crystal; system; functional; remark; energy change on moving the solute from a substitutional site in bulk Cu to the segregation site [eV]
Nb at the coincidence interface of Cu(111) with N-terminated WC-type TaN(0001); substituting on the most compressed Cu site, one solute atom per 0.66 nm², matched at 4:3 surface cells, rotated by 30°, TaN strained by -0.6% and -0.6%; r²SCAN; "not checked against measurements; an idealized interface, with no sites tried inside the TaN; may depend strongly on the coverage; the two sides sheared, so it depends on the coverage"; 0.02
Ni at the Σ9 (111)/(-1-15)[1-10] asymmetric tilt grain boundary in fcc Cu; substituting for Cu 3.4 Å from the boundary plane, one solute atom per 1.00 nm²; r²SCAN; this method missed its lab check; 0.02